4H-silicon carbide in P63mc, boron-for-carbon substitution (B_C), 4H polytype, quasi-cubic (k) C site, neutral, 1 unpaired electron, averaged over directions / PBEsol (partly with r²SCAN force constants) + T-matrix and Boltzmann transport (remark: the same calculation in r2SCAN missed its lab check; leaves out scattering by the defect's spin or reorientation; rough, as its electronic state depends on the k-points; the force constants are rough; sensitive to a small gap between the defect's levels) / defect concentration for a 10% reduction in lattice thermal conductivity at 300 K 9.4e+18 per cm³ / defect concentration for a 50% reduction in lattice thermal conductivity at 300 K 1.3e+20 per cm³
non-crystalline In–Ga–Zn oxide with [In]:[Ga]:[Zn] = 2:2:1, O atom (bonded to 3 In and 1 Zn; to 3 In without the defect; 3.15 Å from the defect) at interstitial H (charge -1; as a hydroxyl; nearest metals Zn at 2.6 Å, In at 2.7 Å, In at 2.8 Å, In at 3.0 Å and Ga at 3.2 Å) / r2SCAN meta-GGA (remark: such values missed their lab check; a learned potential made the glass; metals trap two of the electrons, and in HSE06 such forms are almost never as stable as charge +1; includes a lasting rearrangement of the glass) / NQCC C_Q for ¹⁷O -2.87 MHz / asymmetry parameter η of the electric field gradient tensor 0.82
a 2-atom Ru cluster on Ti(0001), lowest flat-lying form / DFT (PBEsol) (remark: includes a change of the slab's own moment; the program warned about an electronic state; the slab's magnetism may be an artefact) / closest Ru···Ru contact within the cluster 2.90 Å / shortest distance to a surface Ti atom 2.25 Å / ms of the cluster (Hirshfeld, net) 0.0 μ_B / energy to detach the cluster from the support with its shape held frozen (positive if bound) 13.66 eV
amorphous InGaZnO4 (cooled at 270 K/ps), O atom (bonded to 1 In and 3 Zn at 1.89 to 2.17 Å) (the higher in coupling of 2 such), defect-free, quenched sample 8 / LAK on r²SCAN geometries (remark: such values missed their lab check; a learned potential made the glass) / NQCC C_Q for ¹⁷O 3.27 MHz
the reaction Si3H8* → SiH3SiH2SiH2* + H* on Co/Si-terminated CoSi(100) / harmonic transition-state theory on r²SCAN+rVV10//rev-vdW-DF2 (remark: the same calculation in rev-vdW-DF2 missed its lab check on barriers; an adsorbate has partly split; it probably has a faster way to split; no saddle was found on the path; the slab's lower magnetic state isn't used) / log10 of the forward rate constant in s⁻¹ at 200 °C 10.2 / log10 of the forward rate constant in s⁻¹ at 300 °C 10.9 / log10 of the forward rate constant in s⁻¹ at 400 °C 11.4 / log10 of the reverse rate coefficient in s⁻¹ per surface site at 300 °C, for unit coverages of the reacting species 7.5
(0001) plane of low quartz (α-SiO2) with a silanol number of 9.7 OH/nm² (all geminal), ordered monolayer of the silanetriol C2H8O3Si (O-H* + R-Si(OH)3 → O-Si(OH)2R* + H2O, R = ethyl), 4.87 molecules per nm², 1 per cell / BEEF-vdW on rev-vdW-DF2 geometries (remark: not checked against measurements; the silanes aren't cross-linked) / average reaction energy per adsorbate (uncoated surface and gas as reference, negative = favourable) -0.25 eV
c-Ge (Fd-3m) containing 1.4×10²¹ N atoms per cm³ on lattice sites (3.12 at.%), periodic array of neutral dopants, at the undoped r2SCAN lattice, no spin-orbit coupling, conduction band edge taken at L / TASK on r²SCAN geometries (remark: not checked against measurements) / energy of the Γ valley above the CBM (undoped) -0.077 eV / energy of the Δ valley (0.81 of the way from Γ to X) above the conduction band minimum in the undoped host 0.439 eV
model W native-oxide surface (amorphous WO3, 4.1 OH sites/nm²) with respect to amorphous SiO2 (4.1 OH sites/nm²), initial uptake of Hf(NO3)4 with no inhibitor, precursor at 10 Pa / transition-state theory on optB88-vdW//r²SCAN+rVV10 (no better than guessing on published processes) (remark: r2SCAN+rVV10 missed its lab check on sticking probabilities; first steps on ideal surfaces, not a film's selectivity; one patch of a glass that a learned potential made; the slab has a lower form; this approach missed its lab check on selectivity; uptake on oxidised W may be too high) / log10 of the uptake rate on oxidised W over that on SiO2 at 250 °C 2.4 / log10 of the uptake rate on oxidised W over that on SiO2 at 350 °C 3.0
gas-phase ion-pair formation e⁻ + ZrCl2(OiPr) → ZrCl2⁻ + OiPr⁺ (rearranged) + e⁻ / PBE0-D3(BJ)//ωB97X-D3(BJ) (remark: not checked against measurements) / thermochemical onset at 0 K 9.57 eV
O vacancy with added NH near the a-HfO2/a-In2O3 interface, 1.3 Å into the amorphous In2O3 from interface 1 / HSE06 hybrid DFT (remark: one site in one model) / net spin moment, q = 0 0.00 μ_B
amorphous In-Zn-O with In:Zn = 1:1, In atom (with a share of the trapped electrons; neighbours O at 2.06, 2.15 and 2.17 Å; nearest metal In at 2.78 Å; 2.25 Å from the defect) at interstitial H (charge -1; as a hydroxyl; nearest metals In at 2.3 Å, In at 2.7 Å, Zn at 2.8 Å, In at 2.8 Å and Zn at 3.0 Å) / r2SCAN meta-GGA (remark: a learned potential made the glass; it may ionize in a larger cell; metals trap two of the electrons, and in HSE06 such forms are almost never as stable as charge +1; includes a lasting rearrangement of the glass) / increase in s-electron count within the atomic sphere relative to the same atom without the defect 0.23
hexagonal nickel antimonide / DFT (PBEsol) / cell length a 3.917 Å / unit-cell parameter c 5.068 Å [measured: a = 3.933, c = 5.135 Å (NiAs type, 298 K)]
wurtzite ZnO in P63mc, In on Zn's site next to a vacancy of Zn, charge +1, spin 1, about Cs symmetry, nucleus: Zn with 4 O at 1.93 to 2.02 Å, 2.02 Å from the atom with the most spin, mean of 2 alike / PBEsol on HSE06 geometries / eQV_zz/h (⁶⁷Zn) 8.72 MHz / spin-up minus spin-down electron count in the atom's Voronoi cell 0.019 electrons
monoclinic hafnium oxide, calcium-nitrogen pair (Ca_Hf–N_O), charge +2, at a 3-fold site of O, C1 symmetry, local vibrational mode: the 2nd highest of 2, an asymmetric O-N-O stretch / r2SCAN meta-GGA / proportion of the vibrational mode's kinetic energy localised on the nitrogen of the defect 0.53 / fractional contribution to the kinetic energy of the mode from one oxygen atom located 1.38 Å from the defect nitrogen 0.27 / fractional contribution to the kinetic energy of the mode from one oxygen atom located 1.35 Å from the defect nitrogen 0.11
oxygen vacancy near the a-HfO2/a-InGaZnO4 interface, 4.1 Å into the amorphous InGaZnO4 from interface 2, at a site bonded to 1 Ga + 3 In / TASK (remark: one site in one model; the glass itself may hold the carrier; the defect moves or rebonds away from this site; a nearby site is lower; a lower state of another sort isn't counted; a lower structure may be missing; the same calculation in HSE06 missed its lab check) / ε(+2/0) − E_VBM, a-InGaZnO4 2.39 eV
transition state of the gas-phase reaction MoO2Br2 + Si(OOH)(OSiH3)3 → MoO2(OOSi(OSiH3)3)Br + HBr, singlet path; second reactant: a molecular model of a hydroperoxide; surface modeled: silica / ωB97X-D3(BJ) (remark: another of the model's groups binds in the highest saddle, which may lie too low) / Mo-Br distance (breaking bond) 2.89 Å / Mo-Br Mayer bond order (breaking bond) 0.49 / H-O distance (breaking bond) 1.30 Å / H-O Mayer bond order (breaking bond) 0.34 / Mo-O distance (forming bond) 2.08 Å / Mayer bond index for the forming Mo-O bond 0.50
Pd2Al3 in P-3m1, Pd on Al's site, site of multiplicity 1 and symmetry -3m. / r²SCAN + dilute-defect thermodynamics with r²SCAN vibrations (remark: not checked against measurements) / log₁₀ of the thermal-equilibrium defect concentration per lattice site at 400 °C at exact stoichiometry -20.3 / base-10 logarithm of the equilibrium number of defects per lattice site at 400 °C in off-stoichiometric material with 0.2 at.% excess aluminum -22.0 / base-10 logarithm of the equilibrium number of defects per lattice site at 400 °C in off-stoichiometric material with 0.2 at.% excess palladium -17.9
a-Al2O3 (7.2 OH/nm²), band of the Al-O stretch of OH bonded to Al (mixed with the bend of OH bonded to Al; motion of the slab's own bonds; the 2nd highest in wavenumber of 3 such; one mode per cell), 1.1 nm² cell / DFT (PBEsol) (remark: such values missed their lab check in r2SCAN+rVV10; one small patch, and a learned potential made the glass) / ν̃_harm 771 cm-1
aqueous reaction in which water splits the P-O bond of PO(OH)2-OSi(OH)3 (a molecular model of phosphosilicate glass), 3 further explicit waters, in pure water, a second alternative to the lowest path found, dissociative path / LC-ωPBE-D3(BJ)/SMD//B3LYP-D4 (remark: this method missed its lab check; rough, as a constrained structure stands in for a saddle) / Gibbs free energy barrier at 25 °C (largest rise from the reactants or any preceding minimum) 169.8 kJ/mol
gas-phase reaction BMe2(StBu) → BMe2(SH) + Me2C=CH2 / ωB97M(2)//PBE0-D3(BJ) (remark: not checked against measurements) / 298 K reaction enthalpy 71.7 kJ/mol
amorphous In-Ga-O with In:Ga = 2:1, In atom (bonded to 4 O at 2.07 to 2.12 Å), defect-free, quenched sample 2 / HSE06 on r²SCAN geometries (remark: such values missed their lab check, which had only other elements; a learned potential made the glass; the sign means little, as η is near 1) / ¹¹⁵In nuclear quadrupole coupling constant (C_Q) -181 MHz
gaseous TaMe4⁻, triplet, anion of: tetramethyltantalum / ωB97X-D3(BJ) / distance from central Ta to ligand C 2.233 Å / smallest angle subtended at tantalum by two bonded carbon atoms 103 ° / maximum C–Ta–C valence angle 122 °
gas-phase reaction BCl2(NH2) → BCl2 + NH2 / CCSD(T)//PBE0-D3(BJ) (remark: not checked against measurements) / bond dissociation enthalpy at 298 K 560.0 kJ/mol
free-standing (0001) film of 4 cation layers cut from hexagonal (P-3m1) La2O3, indexed on a 3.9 × 3.9 × 6.1 Å cell, 2×2 cell, with 5 H2O taken up on each face per 53 Å² cell / LDA on r²SCAN+rVV10 geometries (remark: not checked against measurements; the film left that phase as it relaxed, and what it became depends on the search; the phase may yet survive in DFT) / slab energy in excess of the bulk crystal and free H2O at 0 K, divided by the total area of both surfaces -1.402 J/m² / energy relative to the bulk hexagonal (P-3m1) phase and free H2O at 0 K -584.4 meV per cation